Relaxed structures from a DFT study of CoCp(CO)2 adsorbed on bare GaAs(110)

They can include metastable forms and reference structures, such as a clean host or a free molecule. Learned potentials proposed many of the starting structures, and made any amorphous part.

A slab (As30C7CoGa30H5O2), relaxed in r2SCAN+rVV10 with the first 24 atoms held:
75
Lattice="11.9803 0 0 0 11.2952 0 0 0 29" pbc="T T F"
As 1.997 1.584 5
As 5.99 1.583 5.001
As 9.984 1.584 5
As 1.997 7.231 5
As 5.99 7.231 5
As 9.984 7.231 5
Ga 0 0.397 5.671
Ga 3.993 0.396 5.671
Ga 7.987 0.396 5.671
Ga 0 6.044 5.671
Ga 3.993 6.044 5.671
Ga 7.987 6.044 5.671
Ga 1.996 2.787 7.159
Ga 5.99 2.787 7.159
Ga 9.984 2.787 7.159
As 0 4.211 7.239
As 3.993 4.21 7.239
As 7.987 4.21 7.239
Ga 1.997 8.434 7.158
Ga 5.99 8.434 7.159
Ga 9.984 8.434 7.158
As 0 9.858 7.238
As 3.994 9.858 7.238
As 7.987 9.858 7.238
Ga 0.006 0.025 9.217
Ga 3.997 0.014 9.22
Ga 7.985 0.014 9.216
As 2.004 1.451 9.234
As 5.995 1.45 9.233
As 9.979 1.452 9.243
Ga 3.994 5.629 9.242
Ga 11.977 5.623 9.241
As 9.98 7.047 9.202
As 1.991 7.056 9.223
As 5.992 7.053 9.222
Ga 7.984 5.611 9.289
Ga 9.997 8.435 11.216
As 3.987 9.824 11.17
As 7.987 9.818 11.158
As 0.004 9.865 11.18
Ga 1.997 2.796 11.317
Ga 6.023 2.795 11.315
Ga 9.947 2.803 11.331
As 4.008 4.21 11.261
As 11.971 4.206 11.255
Ga 1.987 8.429 11.27
Ga 5.989 8.408 11.275
As 7.987 4.273 11.371
Ga 3.942 0.332 12.739
Ga 7.987 0.316 12.736
Ga 11.973 0.367 12.776
Ga 0.02 6.074 12.786
Ga 4.008 6.083 12.792
Ga 8.03 5.981 13.195
As 5.964 1.452 13.392
As 10.054 7.351 13.374
As 9.957 1.514 13.452
As 1.988 1.552 13.46
As 2.011 7.262 13.451
As 5.976 7.303 13.459
H 5.94 4.12 14.492
O 10.898 4.553 15.29
H 7.825 2.472 15.447
C 6.412 4.197 15.458
C 9.8 4.82 15.486
Co 8.172 5.211 15.921
C 7.395 3.31 15.974
C 8.402 6.918 16.162
H 5.524 6.038 16.344
C 6.181 5.187 16.445
O 8.492 8.022 16.447
C 7.719 3.713 17.314
C 6.975 4.868 17.605
H 8.446 3.239 17.955
H 7.018 5.447 18.514

A slab (As30C7CoGa30H5O2), relaxed in r2SCAN+rVV10 with the first 24 atoms held:
75
Lattice="11.9803 0 0 0 11.2952 0 0 0 29" pbc="T T F"
As 1.997 1.584 5
As 5.99 1.583 5.001
As 9.984 1.584 5
As 1.997 7.231 5
As 5.99 7.231 5
As 9.984 7.231 5
Ga 0 0.397 5.671
Ga 3.993 0.396 5.671
Ga 7.987 0.396 5.671
Ga 0 6.044 5.671
Ga 3.993 6.044 5.671
Ga 7.987 6.044 5.671
Ga 1.996 2.787 7.159
Ga 5.99 2.787 7.159
Ga 9.984 2.787 7.159
As 0 4.211 7.239
As 3.993 4.21 7.239
As 7.987 4.21 7.239
Ga 1.997 8.434 7.158
Ga 5.99 8.434 7.159
Ga 9.984 8.434 7.158
As 0 9.858 7.238
As 3.994 9.858 7.238
As 7.987 9.858 7.238
Ga 0.004 0.013 9.221
Ga 3.992 0.014 9.216
Ga 7.994 0.026 9.217
As 2.002 1.45 9.233
As 5.986 1.452 9.243
As 9.992 1.451 9.234
Ga 0.001 5.63 9.243
Ga 7.984 5.623 9.24
As 5.987 7.047 9.201
As 1.999 7.054 9.222
As 9.978 7.056 9.223
Ga 3.99 5.61 9.289
Ga 6.005 8.436 11.215
As 3.994 9.819 11.158
As 11.975 9.824 11.171
As 7.992 9.866 11.179
Ga 2.031 2.796 11.315
Ga 5.954 2.803 11.33
Ga 9.985 2.797 11.317
As 0.015 4.211 11.261
As 7.978 4.206 11.255
Ga 1.997 8.408 11.275
Ga 9.975 8.429 11.27
As 3.994 4.273 11.372
Ga 3.994 0.317 12.736
Ga 11.93 0.332 12.74
Ga 7.981 0.367 12.776
Ga 0.016 6.083 12.793
Ga 8.008 6.074 12.786
Ga 4.04 5.983 13.195
As 1.971 1.452 13.392
As 6.062 7.353 13.373
As 5.965 1.515 13.452
As 9.976 1.552 13.46
As 1.984 7.303 13.46
As 9.999 7.262 13.451
H 1.965 4.118 14.489
O 6.919 4.559 15.285
H 3.851 2.473 15.447
C 2.435 4.197 15.455
C 5.821 4.824 15.485
Co 4.192 5.212 15.922
C 3.419 3.31 15.973
C 4.422 6.919 16.166
H 1.543 6.036 16.339
C 2.201 5.186 16.441
O 4.512 8.023 16.45
C 3.738 3.714 17.314
C 2.992 4.868 17.603
H 4.464 3.24 17.957
H 3.032 5.447 18.512

A slab (As30C7CoGa30H5O2), relaxed in r2SCAN+rVV10 with the first 24 atoms held:
75
Lattice="11.9803 0 0 0 11.2952 0 0 0 29" pbc="T T F"
As 1.997 1.584 5
As 5.99 1.583 5.001
As 9.984 1.584 5
As 1.997 7.231 5
As 5.99 7.231 5
As 9.984 7.231 5
Ga 0 0.397 5.671
Ga 3.993 0.396 5.671
Ga 7.987 0.396 5.671
Ga 0 6.044 5.671
Ga 3.993 6.044 5.671
Ga 7.987 6.044 5.671
Ga 1.996 2.787 7.159
Ga 5.99 2.787 7.159
Ga 9.984 2.787 7.159
As 0 4.211 7.239
As 3.993 4.21 7.239
As 7.987 4.21 7.239
Ga 1.997 8.434 7.158
Ga 5.99 8.434 7.159
Ga 9.984 8.434 7.158
As 0 9.858 7.238
As 3.994 9.858 7.238
As 7.987 9.858 7.238
As 1.994 1.399 9.201
As 5.985 1.409 9.223
As 9.987 1.406 9.222
Ga -0.001 5.662 9.216
Ga 4 5.673 9.217
Ga 7.991 5.661 9.221
As 1.993 7.099 9.243
As 5.999 7.099 9.234
As 9.99 7.098 9.233
Ga 3.991 11.27 9.24
Ga 7.988 11.277 9.242
Ga 11.978 11.258 9.289
Ga 2.012 2.788 11.215
As 0.001 4.171 11.159
As 3.999 4.218 11.179
As 7.982 4.176 11.171
Ga 5.982 2.781 11.27
Ga 9.985 2.76 11.276
Ga 5.992 8.444 11.317
Ga 10.018 8.443 11.315
Ga 1.962 8.451 11.33
As 3.985 9.854 11.255
As 8.003 9.858 11.26
As 0.002 9.92 11.371
Ga 0.002 5.964 12.736
Ga 7.937 5.98 12.74
Ga 4.016 0.427 12.785
Ga 8.004 0.435 12.793
Ga 3.989 6.015 12.776
Ga 0.048 0.334 13.195
As 2.07 1.705 13.372
As 9.959 7.101 13.392
As 6.007 1.614 13.451
As 9.973 1.654 13.46
As 1.973 7.162 13.451
As 5.983 7.2 13.46
H 9.949 9.765 14.496
O 2.929 10.204 15.282
H 11.84 8.119 15.444
C 10.424 9.842 15.46
C 1.831 10.47 15.48
Co 0.203 10.858 15.919
C 11.41 8.956 15.973
C 0.429 1.271 16.16
H 9.536 0.386 16.35
O 0.517 2.374 16.445
C 10.195 10.831 16.448
C 11.737 9.359 17.312
C 10.992 10.512 17.606
H 0.486 8.885 17.95
H 11.037 11.091 18.515

A slab (As30C7CoGa30H5O2), relaxed in r2SCAN+rVV10 with the first 24 atoms held:
75
Lattice="11.9803 0 0 0 11.2952 0 0 0 29" pbc="T T F"
As 1.997 1.584 5
As 5.99 1.583 5.001
As 9.984 1.584 5
As 1.997 7.231 5
As 5.99 7.231 5
As 9.984 7.231 5
Ga 0 0.397 5.671
Ga 3.993 0.396 5.671
Ga 7.987 0.396 5.671
Ga 0 6.044 5.671
Ga 3.993 6.044 5.671
Ga 7.987 6.044 5.671
Ga 1.996 2.787 7.159
Ga 5.99 2.787 7.159
Ga 9.984 2.787 7.159
As 0 4.211 7.239
As 3.993 4.21 7.239
As 7.987 4.21 7.239
Ga 1.997 8.434 7.158
Ga 5.99 8.434 7.159
Ga 9.984 8.434 7.158
As 0 9.858 7.238
As 3.994 9.858 7.238
As 7.987 9.858 7.238
Ga 0.003 0.014 9.22
Ga 3.992 0.014 9.216
Ga 7.993 0.026 9.217
As 2.002 1.451 9.233
As 5.986 1.453 9.244
As 9.991 1.452 9.234
Ga 0 5.63 9.243
Ga 7.984 5.623 9.24
As 5.987 7.047 9.202
As 1.999 7.054 9.22
As 9.977 7.057 9.223
Ga 3.99 5.611 9.289
Ga 6.004 8.436 11.216
As 3.993 9.82 11.158
As 11.973 9.826 11.17
As 7.99 9.867 11.18
Ga 2.03 2.796 11.315
Ga 5.953 2.804 11.331
Ga 9.984 2.797 11.317
As 0.014 4.211 11.26
As 7.977 4.206 11.255
Ga 1.995 8.411 11.271
Ga 9.973 8.43 11.27
As 3.992 4.274 11.372
Ga 3.993 0.318 12.736
Ga 11.929 0.334 12.74
Ga 7.979 0.369 12.777
Ga 0.013 6.085 12.79
Ga 8.006 6.074 12.785
Ga 4.035 5.985 13.194
As 1.971 1.454 13.393
As 6.06 7.351 13.374
As 5.963 1.516 13.454
As 9.975 1.553 13.46
As 1.981 7.308 13.455
As 9.996 7.263 13.451
H 1.943 4.124 14.487
O 6.89 4.557 15.303
H 3.817 2.483 15.475
C 2.407 4.21 15.456
C 5.793 4.828 15.495
Co 4.164 5.227 15.923
C 3.385 3.327 15.99
C 4.4 6.934 16.158
H 1.514 6.062 16.315
C 2.169 5.211 16.43
O 4.492 8.039 16.439
C 3.698 3.744 17.328
C 2.953 4.904 17.6
H 4.419 3.277 17.98
H 2.99 5.493 18.503
